First-principles data

K2SbF5 in Cmcm was studied in r2SCAN meta-GGA, where its density equals 3.62 g/cm³ and its cohesive energy equals 3.91 eV/atom.
monoclinic Y₄C₇ in P2₁/c, #14 was studied in r2SCAN meta-GGA, where its density equals 4.58 g/cm³, its energy above competing phases equals -36 meV/atom and its cohesive energy equals 6.79 eV/atom.
Within r2SCAN meta-GGA, monoclinic Al₆RhFe₅ in P2/m, #10 is found to have a density of 5.96 g/cm³, an energy above competing phases of 44 meV/atom, a cohesive energy of 4.55 eV/atom and a states at Fermi level of 0.42 per eV per atom.
Within r²SCAN+rVV10, tetragonal GaInHgS₄ in I4̄, #82 is found to have a density of 5.02 g/cm³, an energy above competing phases of 28 meV/atom and a cohesive energy of 3.31 eV/atom.
Within r²SCAN+rVV10, MoSb2Se in P21/c is found to have a density of 7.00 g/cm³, an energy above competing phases of -22 meV/atom, a cohesive energy of 3.89 eV/atom and a states at Fermi level of 0.21 per eV per atom.
Within r2SCAN meta-GGA, orthorhombic Ho₃Te₂ in Pnma, #62 is found to have a density of 8.95 g/cm³, an energy above competing phases of 3 meV/atom and a states at Fermi level of 0.37 per eV per atom.
rhombohedral BeZn₃S₄ in R3m, #160 was studied in r2SCAN meta-GGA, where its density equals 3.78 g/cm³, its energy above competing phases equals 37 meV/atom and its cohesive energy equals 3.51 eV/atom.
orthorhombic ScZnKTe₃ in Cmcm, #63 was studied in r²SCAN+rVV10, where its density equals 4.85 g/cm³, its energy above competing phases equals 7 meV/atom and its cohesive energy equals 3.55 eV/atom.
Within r2SCAN meta-GGA, RbSnO(AsO4) in Pna21 is found to have a density of 4.68 g/cm³, an energy above competing phases of -36 meV/atom and a cohesive energy of 4.41 eV/atom.
orthorhombic AlZn₂O₂N in Pca2₁, #29 was studied in r2SCAN meta-GGA, where its density equals 5.00 g/cm³, its energy above competing phases equals 39 meV/atom and its cohesive energy equals 4.49 eV/atom.
orthorhombic Pt₂Sc₅ in Ibam, #72 was studied in r2SCAN meta-GGA, where its density equals 7.12 g/cm³, its energy above competing phases equals 25 meV/atom, its cohesive energy equals 5.37 eV/atom and its states at Fermi level equals 0.93 per eV per atom.
Within r²SCAN+rVV10, orthorhombic GaCsP in Immm, #71 is found to have a density of 4.02 g/cm³, an energy above competing phases of 43 meV/atom and a cohesive energy of 2.95 eV/atom.